LAK on r2SCAN geometries predicts that an O atom (bonded to 2 In and 1 Ga; 3.87 Å from the defect) at an O vacancy (charge +2; the missing O was bonded to 1 In and 2 Ga; nearest metals Ga at 1.9 Å, Ga at 2.0 Å, In at 2.6 Å, In at 3.0 Å and Zn at 3.5 Å) in low-density a-InGaZnO₄ (ρ = 5.24 g/cm³) (remark: such values missed their lab check; a learned potential made the glass) has a ¹⁷O NMR quadrupolar coupling parameter C_Q of 3.61 MHz.